Simulation summary

Within r2SCAN+U, tetragonal As2 Co1 O4 (P4₂/m) (at T = 600 K) is found to have a lattice thermal conductivity (a) of 2.1 W/(m K), a lattice thermal conductivity (b) of 2.1 W/(m K) and a lattice thermal conductivity (c) of 3.8 W/(m K).

triclinic Ge1 Si7 Ti8 (P1̄) (at T = 600 K) was studied in DFT (r2SCAN) (remark: metallic, and in good metals electrons carry most of the heat; the lattice part leaves out scattering by electrons, so may be too high), where its lattice thermal conductivity equals 7.9 W/(m K), its isotopically pure lattice thermal conductivity equals 8.1 W/(m K), its lattice thermal conductivity in 100 nm grains equals 5.6 W/(m K), its lattice thermal diffusivity equals 3.0 mm²/s, its isochoric heat capacity equals 2.67 MJ/(m³ K) and its heat capacity weighted anharmonic linewidth percent of frequency equals 0.95.

Within r2SCAN+U, orthorhombic Ni1 O4 Ti1 Zn1 (Imma) (at T = 300 K) is found to have a lattice thermal conductivity of 12 W/(m K), an isotopically pure lattice thermal conductivity of 12 W/(m K), a lattice thermal conductivity in 100 nm grains of 6.5 W/(m K), a lattice thermal diffusivity of 3.9 mm²/s, an isochoric heat capacity of 3.00 MJ/(m³ K) and a heat capacity weighted anharmonic linewidth percent of frequency of 3.6.

monoclinic Al2 Cu2 S1 Te3 (C2) (at T = 300 K) was studied in r2SCAN+rVV10, where its lattice thermal conductivity equals 7.8 W/(m K), its isotopically pure lattice thermal conductivity equals 7.9 W/(m K), its lattice thermal conductivity in 100 nm grains equals 3.2 W/(m K), its lattice thermal diffusivity equals 5.0 mm²/s, its isochoric heat capacity equals 1.56 MJ/(m³ K) and its heat capacity weighted anharmonic linewidth percent of frequency equals 1.7.

CaTa2O6 (C2/m) (at 300 K) was studied in DFT (r2SCAN), where its lattice thermal conductivity (a) equals 6.9 W/(m K), its lattice thermal conductivity (b) equals 12 W/(m K) and its lattice thermal conductivity (c) equals 4.6 W/(m K).

Within DFT (r2SCAN), rhombohedral Li6 O6 Te1 (R3̄) (at T = 300 K) is found to have a lattice thermal conductivity (a) of 4.6 W/(m K), a lattice thermal conductivity (b) of 4.6 W/(m K) and a lattice thermal conductivity (c) of 3.9 W/(m K).

Ca1 O1 (at T = 600 K) was studied in DFT (r2SCAN), where its lattice thermal conductivity equals 12 W/(m K), its isotopically pure lattice thermal conductivity equals 13 W/(m K), its lattice thermal conductivity in 100 nm grains equals 8.7 W/(m K), its lattice thermal diffusivity equals 4.3 mm²/s, its isochoric heat capacity equals 2.87 MJ/(m³ K) and its heat capacity weighted anharmonic linewidth percent of frequency equals 4.0.

monoclinic F2 La2 O7 Ta2 (C2/m) (at T = 300 K) was studied in DFT (r2SCAN), where its lattice thermal conductivity equals 5.8 W/(m K), its isotopically pure lattice thermal conductivity equals 5.8 W/(m K), its lattice thermal conductivity in 100 nm grains equals 4.3 W/(m K), its lattice thermal diffusivity equals 2.5 mm²/s, its isochoric heat capacity equals 2.33 MJ/(m³ K) and its heat capacity weighted anharmonic linewidth percent of frequency equals 2.3.

orthorhombic B1 Ni3 (Pnma) (at T = 600 K) was studied in DFT (r2SCAN) (remark: metallic, and in good metals electrons carry most of the heat; by r2SCAN, their part is 43 W/(m K) at 300 K; the lattice part leaves out scattering by electrons, so may be too high), where its lattice thermal conductivity (a) equals 3.5 W/(m K), its lattice thermal conductivity (b) equals 4.1 W/(m K) and its lattice thermal conductivity (c) equals 2.8 W/(m K).

BaP3 (C2/m) (at 600 K) was studied in r2SCAN+rVV10, where its lattice thermal conductivity equals 1.4 W/(m K), its isotopically pure lattice thermal conductivity equals 1.4 W/(m K), its lattice thermal conductivity in 100 nm grains equals 1.1 W/(m K), its lattice thermal diffusivity equals 0.85 mm²/s, its isochoric heat capacity equals 1.63 MJ/(m³ K) and its heat capacity weighted anharmonic linewidth percent of frequency equals 3.7.

orthorhombic Ag1 F3 (Pnma) (at T = 300 K) was studied in DFT (r2SCAN), where its lattice thermal conductivity (a) equals 4.6 W/(m K), its lattice thermal conductivity (b) equals 4.0 W/(m K) and its lattice thermal conductivity (c) equals 3.9 W/(m K).

tetragonal Ba1 Co4 O12 Sb2 (I4/m) (at T = 300 K) was studied in r2SCAN+U, where its lattice thermal conductivity (a) equals 8.6 W/(m K), its lattice thermal conductivity (b) equals 8.6 W/(m K) and its lattice thermal conductivity (c) equals 17 W/(m K).